YHBrI (#186) (-1% uniaxial strain along [0001]) was studied in rVV10, where its volume equals 24.4 Å³ per atom. Within GGA-PBEsol, ReFePd (#156) (remark: not the ground state; doubtful) is found to have a volume of 13.2 Å³ per atom. Within GGA-PBEsol, CsIrTe2 (#166) (+1.5% uniaxial strain along [0001]) is found to have a volume of 30.1 Å³ per atom. CdSn2I6 (#12) was studied in DFT-LDA, where its volume equals 37.1 Å³ per atom. Within r2SCAN+SOC, Mg2Zn2SeTe3 (#115) is found to have a volume of 29.5 Å³ per atom. Within AM05, HfPd6In (#123) is found to have a volume of 15.5 Å³ per atom. Within rVV10, Cu2VTe2S2 (#35) is found to have a volume of 24.5 Å³ per atom. L12 AuNi3 was studied in MACE-MPA-0 (machine-learned potential), where its volume equals 12.7 Å³ per atom. KLaTi2O6 (#12) (-1% uniaxial strain along [010]) was studied in MACE-MPA-0 (machine-learned potential), where its volume equals 17.1 Å³ per atom. Within GGA-PBEsol, Ra2SrCaBr8 (#12) (+2% uniaxial strain along [010]) is found to have a volume of 35.0 Å³ per atom. TiNbMoZn (P4mm) was studied in N12, where its volume equals 15.8 Å³ per atom. ordered W0.5Mo0.5C (#25) was studied in HISS, where its volume equals 10.1 Å³ per atom. Na2PbI4 (Cmmm) (+2.4% biaxial strain in the (001) plane) was studied in GGA-PBEsol, where its volume equals 39.0 Å³ per atom. Au2SiS3 (#9) was studied in HSE, where its volume equals 23.8 Å³ per atom. Within r²SCAN, BiTeF (#186) (+2% biaxial strain in the (0001) plane) is found to have a volume of 28.3 Å³ per atom. CaRu2SiGe (#107) was studied in optPBE-vdW, where its volume equals 17.8 Å³ per atom.